At the DFT (r2SCAN) level, a Zn atom (bonded to 4 O; 3.85 Å from the defect) at an O vacancy holding one H (charge +1; as H on metal; the missing O was bonded to 1 In, 1 Ga and 2 Zn; nearest metals Zn at 1.8 Å, In at 2.2 Å, Zn at 2.3 Å, Zn at 3.0 Å and Ga at 3.1 Å) in melt-quenched amorphous InGaZnO4 (quench rate 3 K/ps) (remark: not checked against measurements; a learned potential made the glass; without the cell's charged background, about 0.2 eV higher per unit of positive charge; with the core hole its sign may differ) shows a Zn 1s binding energy shift in the initial-state approximation, relative to the Zn mean in the pristine film of -0.04 eV and a change in the atom's initial-state Zn 1s binding energy on introducing the defect of 0.08 eV.